| formula | space group | functional | result |
|---|---|---|---|
| BaHg(SeO4)2 | R-3 | HSE06 | calculated min. direct gap 4.38 eV; calculated fundamental gap including spin–orbit effects 3.92 eV; calculated smallest same-k valence-to-conduction gap with SOC 4.32 eV |
| silver indium selenide AgIn2Se4 | P-42m | r2SCAN+rVV10 | ⟨q_Bader⟩(Ag) 0.34 e; ⟨q_Bader⟩(In) 1.11 e; ⟨q_Bader⟩(Se) -0.64 e |